Computed values

According to r2SCAN, a (001)-oriented surface of TiW2HfO8 in Immm, orthorhombic (6.9 Å slab) has a work function φ of 5.3 eV.
According to rMS-RPBEl, a (010)-oriented surface of Ir2CaB2 in Fddd, orthorhombic (4.6 Å slab) has a work function φ of 4.1 eV.
According to HSE06, a (001)-oriented surface of Zr2BN in Cmcm, orthorhombic (4.8 Å slab) has a work function φ of 3.3 eV.
At the r2SCAN level, a (110)-oriented surface of Pd2PtFe3 in Pmmm, orthorhombic (8.7 Å slab) shows a work function φ of 4.8 eV.
According to PBEsol, a (110)-oriented surface of Ga3PdIr2 in P4/mmm, tetragonal (6.2 Å slab) has a work function φ of 4.9 eV.
According to PBEsol, a (100)-oriented surface of InPd2Ti2 in P4/mbm, tetragonal (7.4 Å slab) has a work function φ of 4.0 eV.
According to vdW-DF3-opt2, a (001)-oriented surface of RuLa5Te4 in I4/m, tetragonal (12.8 Å slab) has a work function φ of 3.5 eV.
According to PBEsol, a (110)-oriented surface of MoWNbTa in F-43m, cubic (4.5 Å slab) has a work function φ of 4.6 eV.
According to r²SCAN+D4, a (010)-oriented surface of Ag2AsSe3 in Imm2, orthorhombic (6.0 Å slab) (remark: doubtful) has a work function φ of 5.4 eV.
At the r2SCAN level, a (100)-oriented surface of NbAgRb2S4 in Fddd, orthorhombic (4.4 Å slab) shows a work function φ of 3.5 eV.
At the r2SCAN level, the (10-11) surface of D019 Fe3Ge in P63/mmc (12.0 Å film) (remark: doubtful) shows a work function φ of 4.1 eV.
According to PBEsol, a (110) film of LaCaS2 (around 12 Å thick, {100} surface in the parent cubic setting) has a work function φ of 2.1 eV.
At the HSE06 level, a (101)-oriented surface of ordered Ta0.1Nb0.9 in P4/mmm, tetragonal (9.6 Å slab) shows a work function φ of 3.5 eV.
At the HSE06 level, a (10-10)-oriented surface of Sc2MgB6 in P6/mmm, hexagonal (14.0 Å slab) (remark: doubtful) shows a work function φ of 3.8 eV.
According to r2SCAN, a (110)-oriented surface of ZnRhRuTi in F-43m, cubic (4.3 Å slab) has a work function φ of 4.5 eV.
According to r²SCAN+SOC, the (10-10) surface of LaAu2ZnGa2 in P-3m1 (11.4 Å film) has a work function φ of 4.4 eV.
According to PBEsol, a (110)-oriented surface of AuTa8 in I4/mmm, tetragonal (6.8 Å slab) has a work function φ of 4.8 eV.
According to LDA, a (110)-oriented surface of Al3NiRh2 in P4/mmm, tetragonal (8.4 Å slab) has a work function φ of 4.9 eV.
According to r2SCAN, the (100) surface of TiMo3 in Cmmm (9.4 Å film) has a work function φ of 3.7 eV.
At the HSE06+D3(BJ) level, a sheet of W2NbS5Te in Cm, monoclinic (2L) (remark: doubtful) shows a work function φ of 5.5 eV.
According to HSE06, a (10-10)-oriented surface of GaInNi4Zr2 in P-3m1, trigonal (3.6 Å slab) has a work function φ of 3.7 eV.
At the PBEsol level, a (0001)-oriented surface of In2Au5Sb2 in P-3m1, trigonal (13.6 Å slab) shows a work function φ of 4.9 eV.
According to PBEsol, a (10-11) film of Sr4In2Ga (about 14 Å thick (on the ordered crystal's own axes), with Ca for the outermost Sr) has a work function φ of 3.1 eV.
At the HSEsol level, a (10-10)-oriented surface of Al3PdY3Si2 in P-62m, hexagonal (5.9 Å slab) shows a work function φ of 3.3 eV.
At the r2SCAN level, the (10-10) surface of YbFe2 in P63/mmc (8.6 Å film) shows a work function φ of 3.0 eV.
At the PBEsol level, the (010) surface of V2Se3 in P21/m (11.4 Å film) shows a work function φ of 5.0 eV.
At the PBEsol level, a (100)-oriented surface of Sn2Ir2Ce in P4/nmm, tetragonal (8.8 Å slab) shows a work function φ of 4.2 eV.
At the HISS level, the (010) surface of Hf2TiMoN2 in Amm2 (3.7 Å film) shows a work function φ of 3.7 eV.
At the MGGAC level, a (100)-oriented surface of Al2Ta3 in P4/mbm, tetragonal (10.4 Å slab) shows a work function φ of 4.4 eV.
According to PBEsol, a (110)-oriented surface of MoW2Nb3 in P4mm, tetragonal (9.0 Å slab) has a work function φ of 4.6 eV.
At the BEEF-vdW level, a (100)-oriented surface of TaB2 in I41/amd, tetragonal (9.5 Å slab) shows a work function φ of 5.2 eV. In the lab, TaB2 (P6/mmm) shows a work function of 4.09 eV (298 K).
According to r²SCAN+SOC, a (10-10)-oriented surface of IrZrP in P-62m, hexagonal (16.6 Å slab) has a work function φ of 3.3 eV.